fluorite-type CoSi2, (110) top surface, current in that plane and perpendicular to [1-10], single crystal with fully diffuse surfaces by r2SCAN + a Boltzmann size-effect model (remark: not checked against measurements; its bulk resistivity comes from a calculation that missed its lab check) -> 295 K resistivity of a square nanowire, 5 nm × 5 nm cross-section 24.6 uOhm cm, 295 K resistivity of a square nanowire, 10 nm × 10 nm cross-section 16.8 uOhm cm, 295 K resistivity of a square nanowire, 20 nm × 20 nm cross-section 12.7 uOhm cm
bixbyite In2O3 in Ia-3, Ge on In's site, in its lowest form at each charge by HSE06 (remark: not checked against measurements) -> change in defect formation energy at -1.5% volumetric strain under hydrostatic deformation, charge state +1, Fermi level at the VBM -170 meV, change in defect formation energy at +1.5% volumetric strain under hydrostatic deformation, charge state +1, Fermi level at the VBM 161 meV, formation energy relative to the unstrained crystal at -2% biaxial strain in the (001) plane, most stable orientation, defect charge +1, Fermi energy at the valence band edge -192 meV, formation energy relative to the unstrained crystal at +2% biaxial strain in the (001) plane, most stable orientation, defect charge +1, Fermi energy at the valence band edge 252 meV, change in defect formation energy at -1% strain under uniaxial stress along [110] for charge state +1, most favorable orientation, Fermi level at the VBM -52 meV, change in defect formation energy at +1% strain under uniaxial stress along [110] for charge state +1, most favorable orientation, Fermi level at the VBM 21 meV
hydroxylated wurtzite ZnO(0001), with 5.6 bridging OH per nm², reaction OH* + CF3COOH → O2CCF3* + H2O (surface group's replacement), 1.08 nm² cell by r2SCAN+rVV10 (remark: the polar slab has an unscreened field; the product isn't quite the equation's) -> ΔZPE of reaction (separated reactants → separated products) -0.06 eV
monoclinic HfO2, Be at the Hf position, net spin 0 μB at charge 0 and 1 μB at charge -1, in a metastable form at charge -1 by r²SCAN (remark: it has rearranged away from the named sites; the same atoms are lower as another defect; one charge is never the lowest (negative U); the carrier changes its orbital on the way; one vibration describes it poorly; from an extrapolated curve; such barriers missed their lab check, and real ones can be far lower) -> electron capture barrier Eb (classical, CCD, initial charge state q = 0) 0.01 eV, electron capture barrier from Marcus theory (initial charge state 0) 0.04 eV
amorphous In-Ga-Zn oxide (In:Ga:Zn = 4:2:3), mean spectrum of 8 random O atoms, defect-free, quenched sample 4, 1 eV broadening, energy scale calibrated to ZnO's measured peak by r2SCAN with half a core hole (remark: such values missed their lab check; a learned potential made the glass) -> O K-edge XANES onset energy at σ = 0.25 Mb 531.63 eV, center of gravity of the O K-edge absorption from 528 to 548 eV 538.84 eV, E_peak of the O K-edge absorption (single peak) 537.6 eV
bare molybdenum(110), MoOF4 adsorbed on a full inhibitor layer of bis(dimethylamino)dimethylsilane (bound by SiMe2(NMe2)2 → SiC6H17N2* + ½ H2; 2.0 per nm²), less one molecule per cell,, 1.54 nm² cell by transition-state theory on r2SCAN+rVV10 (remark: not checked against measurements; with estimated vibrations) -> Arrhenius activation energy of molecular desorption at 400 °C 4.43 eV, lg(A/s⁻¹) for desorption of the undissociated molecule, T = 400 °C 17.2, base-10 logarithm of the rate constant for desorption of the intact molecule in s⁻¹ at 250 °C -25.5, base-10 logarithm of the rate constant for desorption of the intact molecule in s⁻¹ at 400 °C -16.0, base-10 logarithm of the rate constant for desorption of the intact molecule in s⁻¹ at 550 °C -9.9
transfer of hfac from adsorbed Rh(hfac)(CO)2 to the Rh(111) surface to leave adsorbed Rh(CO)2, hfac: hexafluoroacetylacetonate by rev-vdW-DF2 (remark: this method missed its lab check) -> forward activation barrier from the adsorbed reactant 0.87 eV, energy of the activated complex relative to the reactant in the gas phase -2.52 eV
Ir(CH2CHCH2)3 adsorbed on Ir(211) by rev-vdW-DF2 (remark: this method missed its lab check on binding energies) -> Gibbs adsorption energy within the harmonic approximation at 200 °C and 10 Pa -4.09 eV, Gibbs adsorption energy within the harmonic approximation at 300 °C and 10 Pa -3.78 eV, Gibbs adsorption energy within the harmonic approximation at 400 °C and 10 Pa -3.47 eV
cubic AsGa in #216, substitutional Sn on the Ga site at the (111) extrinsic stacking fault, charge +1 by PBEsol on rescaled r2SCAN geometries (VASP) (remark: not checked against measurements; uncertain by about 0.005 eV from the potential step across the fault) -> dopant segregation energy at the site closest to the fault plane, taken from the side of the polar fault with the lower dopant energy, negative values meaning segregation is favored -0.011 eV, minimum segregation energy over sites near the planar fault, for the side of the polar fault on which the defect has the lower energy, negative if bound to the fault -0.029 eV
α-W, W-vacancy-assisted migration of W-site Ge, path: the lowest for long-range travel by RPBE -> Em 2.02 eV
α-quartz O2Si in #154, Re at the Si position, net spin 2 μB at charge +1 and 1 μB at charge 0 by HSE06 -> offset ΔQ of the potential energy curve minima for charge states +1 and 0 3.94 amu^½ Å, max. atomic displacement, +1/0 0.43 Å
initially bare Si0.5Ge0.5(100), with buckled dimers (p(2×2)), after adsorbing 9.8 F per nm², 1.23 nm² cell by RPBE//r2SCAN+rVV10 (remark: a rebuilt layer, which a real surface needn't reach; one random arrangement of the alloy; r2SCAN+rVV10 missed its lab check on level shifts) -> change in the vacuum level from the unmodified surface, with potentials aligned deep in the slab 0.90 eV